First-principles data

Q: What does PBEsol give for Ga-doped wurtzite Zn₀.₆₇Mg₀.₃₃O with Ga on 8.33% of cation sites and charge-compensating vacancies on 4.17% of cation sites (cell and ions relaxed to zero stress, single Zn₂₆Mg₁₆Ga₄O₄₈ SQS cell) (remark: not checked against measurements)?
A: The lattice constant a is 3.250 Å and the lattice constant c is 5.118 Å.

Q: What does RPBE on r²SCAN geometries give for an extra Bi atom in amorphous Ti37Al27C36 (relaxed from the largest voids, mean over sites) (remark: the same calculation in r2SCAN missed its lab check; a learned potential made the glass; other atoms move most in some hops; an estimate, as the glass settled further at some sites; single hops understate the barrier to diffusion)?
A: The solution energy at the easiest hop's saddle (against bulk Bi) is 3.26 eV.

Task: estimate the RPBE result for In at the Σ7 (0001) twist grain boundary in hcp Ru (one solute atom per 1.33 nm²) (remark: the same calculation in r2SCAN missed its lab check).
Answer: segregation energy from a substitutional site in bulk Ru (negative if bound) (most stable site) -0.80 eV

Task: estimate the RPBE//rev-vdW-DF2 result for the reaction Rh(acac)(cod)* + O* → Rh(cyclo[CH2CH2CHCHCH2CHCHCH])(acac)* + OH* on Rh(211) (acac: acetylacetonate, cod: 1,5-cyclooctadiene) (remark: this method puts whole depositions too far uphill; an adsorbate's ring lies on the surface, and has nearly left its metal).
Answer: reaction energy (each species adsorbed separately) -0.98 eV